Computed values

Compound & System & Functional & Remark & F dissociation energy to interstitial F 4.7 Å into a-SiO$_2$, E$_F$ at the CBM of a-Al$_2$O$_3$ [eV] \\
\hline
an O vacancy with added F near the interface of amorphous Al2O3 on amorphous SiO2 & 0.6 Å into the amorphous Al2O3 from interface 1 & HSE06 & one site in one model; includes a wider rearrangement of the stack; not checked against measurements & 0.73 \\